First-principles data

r²SCAN+SOC gives a neutral Al-on-Pt antisite (9-fold site) in Ba-Pt-Al compound BaPt4Al6 in P-6m2 (33 atoms/cell) a density of states within about 0.4 eV of the Fermi energy of 0.320 states/eV per atom.